1. In2Al3N5 (R3m): MGGAC calculated smallest direct gap 1.587 eV
2. 1T-TiS2 (P-3m1): HSE06+D3(BJ) calculated smallest direct gap 1.075 eV
3. CdCu₂Se₃SiTe (Cm, #8): r2SCAN calculated smallest direct gap 0.695 eV
4. GeN₈Si₅ (F4̄3m, #216), +1.6% uniaxial strain along [111], other dimensions held: r2SCAN+D3(BJ)-ATM calculated smallest direct gap 3.997 eV
5. AlB₅N₆ (P3m1, #156), +1.5% biaxial strain in the (0001) plane: TASK calculated smallest direct gap 6.468 eV
6. Mg4SeTe3 (R3m), -2.4% biaxial strain in the (0001) plane: HSE06 calculated smallest direct gap 2.747 eV
7. LiVOsPb (F-43m): PBE0 calculated smallest direct gap 1.935 eV
8. Ba2CdWO6 (I4/m), at 6 GPa: DD-PBE0 calculated smallest direct gap 5.361 eV